First-principles data

monoclinic HfO2 (space group P21/c), Lu on Hf's site next to interstitial Cu, charge -1, spin 1/2, about C1 symmetry, nucleus: Hf with 7 O at 2.07 to 2.28 Å and 1 Cu at 2.69 Å, 2.69 Å from the atom with the most spin
functional: PBEsol on HSE06 geometries
remark: this charge is never the stable one
spin-up minus spin-down electron count in the atom's Voronoi cell: 0.086 electrons